Computed values

Compound & Symmetry & Functional & Remark & Result \\
\hline
Sb(0001) on SrF2(111) (fluorite structure) & - & r2SCAN+rVV10 & this method failed a lab check: a work of adhesion's change between two substrates & interfacial work of separation 0.210 J m⁻²; work of adhesion (capped at twice the metal surface energy) 0.210 J m⁻²; Young contact angle θ$_{Y}$ 108 degrees \\
tetragonal LaCuOS(001) grown on cubic SrSe(100) & - & r2SCAN+rVV10 with HSE06 band edges & - & valence-band offset (LaCuOS minus SrSe) 0.814 eV; conduction-band offset (LaCuOS minus SrSe) 0.731 eV \\
Bi$_{4}$Se$_{3}$S$_{3}$ & R3m & r2SCAN+rVV10 & - & net spin moment 0.0 μ_B/atom \\
film of fcc Pt(110) on orthorhombic Bi$_{2}$S$_{3}$(100) & - & r2SCAN+rVV10 & this method failed a lab check: work of separation & interfacial work of separation 1.80 J m⁻² \\
tetragonal ZnGa$_{2}$S$_{4}$(100) grown on tetragonal Ba$_{2}$OTe(001) & - & r2SCAN+rVV10 with HSE06 band edges & - & valence-band offset (ZnGa$_{2}$S$_{4}$ minus Ba$_{2}$OTe) -2.98 eV; conduction-band offset (ZnGa$_{2}$S$_{4}$ minus Ba$_{2}$OTe) -1.82 eV \\
film of hexagonal Hf(0001) on cubic CoSi$_{2}$(111) & - & r2SCAN+rVV10 & - & interfacial work of separation 4.06 J m⁻²; shortest interatomic distance across the interface 2.54 angstrom; ΔΦ (Hf relative to CoSi$_{2}$) -0.697 eV \\
trigonal Pr$_{2}$O$_{2}$Se(01$\bar{1}$1) grown on tetragonal SnO$_{2}$(100) & - & r2SCAN+rVV10 with HSE06 band edges & 4f levels left out & valence-band offset (Pr$_{2}$O$_{2}$Se minus SnO$_{2}$) 2.99 eV; conduction-band offset (Pr$_{2}$O$_{2}$Se minus SnO$_{2}$) 3.14 eV \\
film of trigonal GaPO$_{4}$(0001) on hexagonal WSe$_{2}$(0001) & - & r2SCAN+rVV10 & - & interfacial work of separation 0.333 J m⁻²; shortest interatomic distance across the interface 2.75 angstrom; interface dipole Δ 0.982 eV \\
orthorhombic BaSiN$_{2}$(010) grown on hexagonal MoS$_{2}$(0001) & - & r2SCAN+rVV10 with HSE06 band edges & - & valence-band offset (BaSiN$_{2}$ minus MoS$_{2}$) 0.497 eV; conduction-band offset (BaSiN$_{2}$ minus MoS$_{2}$) 3.19 eV \\
Fm-3m Ag(100) on P63/mmc Sr(10-10), fit 4 & - & r2SCAN+rVV10 & - & interfacial work of separation 1.53 J m⁻²; shortest interatomic distance across the interface 2.88 angstrom; ΔΦ (Ag relative to Sr) 1.67 eV \\
C2/m Ni3Sn4(100) on F-43m GaP(110) & - & r2SCAN+rVV10 with HSE06 band edges & this method failed a lab check: a barrier's change between two metals on one substrate & n-type barrier height 1.49 eV; p-type barrier height 0.719 eV \\
rhombohedral NaErS$_{2}$(0001) grown on orthorhombic SrZnO$_{2}$(001) & - & r2SCAN+rVV10 with HSE06 band edges & 4f levels left out & valence-band offset (NaErS$_{2}$ minus SrZnO$_{2}$) 2.35 eV; conduction-band offset (NaErS$_{2}$ minus SrZnO$_{2}$) 1.63 eV \\